Task: estimate the hybrid DFT (HSE06) result for interstitial O in loosely packed, low-density amorphous InGaZnO4 (5.53 g/cm³) (at a site where it rests at charge 0 as a peroxide ion, with O bonded to Zn at 2.00 Å, In at 2.12 Å, Zn at 2.35 Å, In at 2.64 Å, and O bonded to In at 2.09 Å) (remark: a learned potential made the glass; not checked against measurements, and a related check on crystals missed; the RPA puts such levels lower in energy; one site in one model).
Answer: (0/2-) level's depth below the conduction band minimum 1.52 eV

Task: estimate the HISS + transition-state theory with r2SCAN prefactors result for an O vacancy holding one H in amorphous In-Zn oxide (In:Zn = 1:5) (mean across sites) (remark: a learned potential made the glass; not checked against measurements; in r2SCAN it would probably ionise first at some sites).
Answer: log10 hopping rate [s⁻¹], metal-bound H to OH, lowest-E_a hop, charge state +1, 100 °C -6.7, log10 hopping rate [s⁻¹], metal-bound H to OH, lowest-E_a hop, charge state +1, 250 °C -1.0 and log10 hopping rate [s⁻¹], metal-bound H to OH, lowest-E_a hop, charge state +1, 400 °C 2.2

Q: What does r2SCAN + SOC give for hcp cesium (cell and coordinates from the r²SCAN meta-GGA)?
A: The a-axis ρ₀λ figure of merit in the constant-mean-free-path approximation is 32.0 ×10⁻¹⁶ Ω m², the ρ₀λ product along c (constant mean free path approximation) is 31.8 ×10⁻¹⁶ Ω m² and the ρλ (constant λ, from direction-averaged σ) is 31.9 ×10⁻¹⁶ Ω m².

Q: What does r2SCAN+rVV10 give for the reaction O(surface) + 2 HBr(g) → 2 Br(surface) + H2O(g) on initially bare anatase TiO2(101), after replacing 2.6 O per nm² by 2 Br each (1.16 nm² cell) (remark: not checked against measurements)?
A: The avg. reaction energy, zero to current coverage is -1.13 eV and the mean energy of reaction for raising the coverage from 1.7 per nm² to this value is -1.18 eV.

Q: What does ωB97M-V/C-PCM//B3LYP-D4 give for aqueous-phase scission of the silicon–tin bond in SiH2(OH)-SnH3 (a molecular model for SiGeSn) by the OH⁻ ion (3 extra explicit H2O, [etchant] = 1 M, associative pathway) (remark: this method missed its lab check)?
A: The Gibbs free energy barrier at 25 °C (largest rise from the reactants or any preceding minimum) is 49.1 kJ mol⁻¹ and the log10(k_Eyring/s⁻¹) per bond at 25 °C with 1 mol/L etchant is 4.2.

Experiment gives AlAu2Hf3 (Fd-3m) a = 12.09 Å (Ti2Ni type, alloy almost single phase, X-ray powder diffraction).
Task: estimate the DFT (r2SCAN) result for AlAu2Hf3 (Fd-3m, no. 227).
Answer: unit-cell parameter a 12.241 angstrom

Task: estimate the DFT (r2SCAN) result for molybdenum (Im-3m, no. 229) (under hydrostatic tension) (remark: past the first instability in r2SCAN).
Answer: stored elastic energy at 6% mean normal strain 356.1 meV atom⁻¹, stored elastic energy at 8% mean normal strain 595.8 meV atom⁻¹, stored elastic energy at 10% mean normal strain 876.4 meV atom⁻¹, stored elastic energy at 12% mean normal strain 1188.4 meV atom⁻¹, stored elastic energy at 14% mean normal strain 1523.8 meV atom⁻¹ and stored elastic energy at 16% mean normal strain 1875.7 meV atom⁻¹

Task: estimate the PBE0-D3(BJ)/SMD//B3LYP-D4 result for the aqueous cleavage of the Si-N bond of Si(NH2)3-NHSiH3 (a cluster model of silicon nitride) by NH2O⁻ (3 further explicit waters, etchant at 1 mol/L, associative path) (remark: this method missed its lab check; ωB97M-V's Si-N barriers are far below those from measured etch rates).
Answer: Gibbs free energy barrier at 25 °C (largest rise from the reactants or any preceding minimum) 61.2 kJ mol⁻¹ and log10(k_Eyring/s⁻¹) per bond at 25 °C with 1 mol/L etchant 2.1

Q: What does r2SCAN+rVV10 give for a C atom (in C8H11O2Si; bonded to H and 2 C; one of 5 alike) of reacted SiPh(OMe)3 (split into C8H11O2Si (on O) and CH3O (on Si)) on dried amorphous SiO2, with strained, exposed Si and 1.4 free OH per nm² (coverage 0.69 per nm²) (remark: one small patch, and a learned potential made the glass; the surface is metastable, as it has a lower form; other products may be lower)?
A: The carbon–hydrogen bond length is 1.08 angstrom, the length of the C–C bond is 1.39 angstrom and the Δz above the uppermost heavy atom of the adsorbate-free surface is 0.9 angstrom.

Task: estimate the B3LYP-D4/C-PCM result for the aqueous cleavage of the Si-C bond of SiF-CH2 at a corner of the cage Si4(CH2)6, whose other corners bear H (a cluster model of SiC) by OH⁻ (3 extra explicit H2O, [etchant] = 1 M, associative pathway) (remark: this method missed its lab check).
Answer: Gibbs free energy increase at 25 °C between the two points that define the ωB97M-V barrier 133.8 kJ mol⁻¹

Q: What does RPBE//PBE0-D3(BJ) give for the gas-phase reaction Mo(CO)6 → Mo(CO)5 + CO (remark: the same calculation in ωB97M-V missed its lab check)?
A: The Δ_rH(298 K) is 137.4 kJ mol⁻¹.

Task: estimate the rev-vdW-DF2 result for the conversion of Co(CH3CH(CH3)NC(CH2)NCH(CH3)CH3) to Co plus CH3CH(CH3)NC(CH2)NCH(CH3)CH3 (all adsorbed) on a CoSi2(111) slab terminated by Si atoms (remark: this method puts whole depositions too far uphill).
Answer: reaction energy with each species adsorbed separately -0.18 eV

Q: What does r2SCAN-D4/SMD//B3LYP-D4 give for aqueous-phase scission of the silicon–germanium bond in SiH2(OH)-GeH3 (a molecular model for SiGe) by the HF2⁻ ion (3 extra explicit H2O, [etchant] = 1 M, associative pathway) (remark: this method missed its lab check; ωB97M-V's barriers for Ge and SiGe are far above those from measured etch rates)?
A: The Gibbs free energy barrier at 25 °C (largest rise from the reactants or any preceding minimum) is 44.5 kJ mol⁻¹ and the log10(k_Eyring/s⁻¹) per bond at 25 °C with 1 mol/L etchant is 5.0.

Q: What does DFT-PBEsol give for PdTeI (P42/mmc, no. 131) (cell and coordinates from the r²SCAN meta-GGA) (remark: without dispersion, so weakly bound layers or chains may lie too far apart)?
A: The a-axis ρ₀λ figure of merit in the constant-mean-free-path approximation is 140 ×10⁻¹⁶ Ω m², the ρ₀λ product along c (constant mean free path approximation) is 10.1 ×10⁻¹⁶ Ω m² and the ρλ (constant λ, from direction-averaged σ) is 26.4 ×10⁻¹⁶ Ω m².

Q: What does transition-state theory on rev-vdW-DF2//r2SCAN+rVV10 give for dimethylbis(methylcyclopentadienyl)hafnium adsorbed on a full inhibitor layer of aniline (bound by aniline + OH* → C6H6N* + H2O; 4.2 per nm²), less one molecule per cell, on amorphous HfO2 with 6.7 OH/nm² (1.19 nm² slab cell, gas phase at 10 Pa) (remark: not checked against measurements; one patch of a glass that a learned potential made; with estimated vibrations)?
A: The log₁₀ of the equilibrium fractional surface coverage of the undissociated molecule at 250 °C, reactions excluded is -8.5.

Task: estimate the DD-PBE0 on HSE06 geometries result for a Si substitutional on N in w-aluminum nitride (charge 0, spin 1/2, about C1 symmetry, nucleus: Al with 3 N at 1.87 to 1.88 Å and 1 Si at 2.22 Å, 2.22 Å from the atom with the most spin) (remark: the isotropic part lacks core polarization).
Answer: isotropic ²⁷Al HFCC -14.8 MHz and axial hyperfine coupling constant b of ²⁷Al with A∥ = a + 2b 1.16 MHz

Q: What does RPBE//rev-vdW-DF2 give for the reaction Ti(CH3CH(CH3)O)N* → TiN* + CH3CH(CH3)O* on N/Ti-terminated TiN(100)?
A: The activation energy from the adsorbed reactant is 1.63 eV.

Q: What does scalar-relativistic MP2 give for a two-atom system of uncharged Re and Hg in free space (lowest state found, E(AB) − E(A) − E(B)) (remark: not checked against measurements; lacks spin-orbit coupling, which matters here)?
A: The interatomic potential at 1.2 Å is 137.4 eV, the interatomic potential at 1.3 Å is 90.37 eV, the interatomic potential at 1.4 Å is 60.41 eV, the interatomic potential at 1.5 Å is 41.00 eV, the interatomic potential at 2 Å is 5.892 eV and the interatomic potential at 2.2 Å is 2.570 eV.

Q: What does PBEsol ΔSCF on r2SCAN+rVV10 geometries give for a surface Al atom (bonded to 6 Ru and 4 Al, and to Si of the adsorbate; 0.1 Å below the adsorbate-free surface's top heavy atom) beside reacted SiMeCl3 (split into CH3Si (on Al and Ru) and 3 × Cl (on Al and Ru)) on clean RuAl(110) (adsorbed at an areal density of 1.00/nm²) (remark: its lab check passed, but had no case like this; its calibration, in a metal, may not carry over; other products may be lower)?
A: The Al 2p3/2 core-level binding energy relative to E_F (calibrated against one experimental peak) is 72.01 eV.

Task: estimate the ωB97X-D3(BJ) result for gaseous TaO2H (name: hydridodioxotantalum).
Answer: harm. freq. (mode 1/6, ascending) 333 cm^-1, harm. freq. (mode 2/6, ascending) 463 cm^-1, harm. freq. (mode 3/6, ascending) 653 cm^-1, harm. freq. (mode 4/6, ascending) 973 cm^-1, harm. freq. (mode 5/6, ascending) 1039 cm^-1 and harm. freq. (mode 6/6, ascending) 1880 cm^-1

Task: estimate the PBEsol ΔSCF on r2SCAN+rVV10 geometries result for a C atom (bonded to 3 H and N, and to Ru of the surface; one of 2 alike) of intact adsorbed Ta(NMe2)5 on bare Ru(0001) (coverage 0.99 per nm²) (remark: not checked against measurements; at best metastable, as a reacted form is lower).
Answer: C 1s binding energy plus the adsorbate-free surface's work function, minus the 1s binding energy of C bonded to 3 H and N in gas-phase Ta(NMe2)5 -0.29 eV

Task: estimate the ωB97X-D3(BJ) result for gaseous BMeBr2 (name: dibromo(methyl)borane).
Answer: d(B–C) 1.555 angstrom, distance from central B to ligand Br 1.908 angstrom, Br–B–Br valence angle 118 ° and angle Br-B-C 121 °

Q: What does RPBE//rev-vdW-DF2 give for cyclo[C(CHCH)CHCHCHCH] adsorbed on Ni(111) (remark: the same calculation in rev-vdW-DF2 missed its lab check)?
A: The formation energy relative to CH4(g) and H2(g) is 9.14 eV.

Q: What does r2SCAN+rVV10//rev-vdW-DF2 give for CH3Cl on the γ-TiAl(110) surface terminated by Al (remark: the same calculation in rev-vdW-DF2 missed its lab check on binding energies; the slab's lower magnetic state isn't used)?
A: The harmonic free energy of adsorption at 10 Pa and 200 °C is 0.67 eV, the harmonic free energy of adsorption at 10 Pa and 300 °C is 0.87 eV and the harmonic free energy of adsorption at 10 Pa and 400 °C is 1.07 eV.

Q: What does PBE0-D3(BJ)//ωB97X-D3(BJ) give for the gas-phase dissociative ionization e⁻ + B(allyl)Cl2 → B(allyl)Cl⁺ + Cl + 2 e⁻ (remark: not checked against measurements)?
A: The thermodynamic threshold (T = 0 K) is 11.65 eV.

Q: What does DFT (r2SCAN) give for a Ga atom (bonded to 4 O; 3.63 Å from the defect) at an O vacancy holding two H (charge +2; as one H on metal and a hydroxyl; the missing O was bonded to 2 Ga and 2 Zn; nearest metals Ga at 1.8 Å, Zn at 2.2 Å, Ga at 2.3 Å, Zn at 2.5 Å and Ga at 3.2 Å) in amorphous gallium zinc oxide with an atomic Ga:Zn ratio of 5:1 (remark: such values missed their lab check; a learned potential made the glass)?
A: The ⁷¹Ga C_Q is 11.1 MHz and the asymmetry parameter η of the electric field gradient tensor is 0.64.

Q: What does r2SCAN+rVV10 give for an F atom (bonded to Zr) of intact adsorbed ZrF4 on surface-hydroxylated (0001) α-Al2O3 (areal density of bridging OH = 15.3 nm⁻²) (adsorbed at an areal density of 0.73/nm²)?
A: The fluorine–zirconium bond length is 1.92 angstrom and the Δz above the uppermost heavy atom of the adsorbate-free surface is 3.8 angstrom.

Q: What does hybrid DFT (HSE06) give for interstitial Ni adjacent to a substitutional Zn atom in diamond cubic silicon (net spin moment: 2 μB for charge 0, 1 μB for charge -1) (remark: the spin is unsure)?
A: The (0/-) level relative to the valence band maximum is 0.63 eV and the (0/-) level's depth below the conduction band minimum is 0.51 eV.

Task: estimate the r2SCAN+rVV10 result for one Cr atom on free-standing graphene with a N-substituted C monovacancy (3 N atoms replacing the rim atoms) (at the energy maximum along the penetration reaction coordinate) (remark: the saddle is unconfirmed).
Answer: vertical distance from the sheet midplane 0.00 angstrom, Bader charge of Cr 1.36 e, d_min(Cr–N) 1.80 angstrom, d_min(Cr–C) 2.29 angstrom and deformation energy, E_def, of the 2D sheet 2.28 eV

Task: estimate the ωB97M-V/SMD//B3LYP-D4 result for the aqueous cleavage of the Si-N bond of SiF3-N(SiH3)2 (a cluster model of silicon nitride) by OH⁻ with N(CH3)4⁺ (3 further explicit waters, etchant at 1 mol/L, its parts already together, associative path) (remark: this method missed its lab check; no saddle was found, so a constrained structure stands in for it).
Answer: electronic energy ΔE of transition state 1 (hydrogen transfer and Si–O bond formation) referenced to the free reactants -27.5 kJ mol⁻¹

Q: What does ωB97M-V//ωB97X-D3(BJ) give for gaseous CoEt(CO)3 (name: tricarbonyl(ethyl)cobalt)?
A: The weight of C-centered 2p orbitals in the rearranged anion's excess-electron orbital is 44 %, the weight of Co-centered 3d orbitals in the rearranged anion's excess-electron orbital is 29 %, the weight of O-centered 2p orbitals in the rearranged anion's excess-electron orbital is 11 %, the weight of Co-centered 4s orbitals in the rearranged anion's excess-electron orbital is 5 %, the excess-electron MO character beyond the occupied free-atom AO shells in the rearranged anion is 5 % and the r.m.s. radius of the captured electron's orbital in the anion after structural rearrangement is 1.9 angstrom.

Task: estimate the PBEsol + Boltzmann transport with a constant mean free path result for NbBe12 (I4/mmm) (r2SCAN structure) (remark: the same calculation in r2SCAN missed its lab check).
Answer: apparent carrier density 1/(e·abs(⟨R_H⟩)) at 295 K 1.92 ×10²² cm⁻³ and Hall mobility at 295 K normalized to a 1 nm mean free path 2.05 cm² V⁻¹ s⁻¹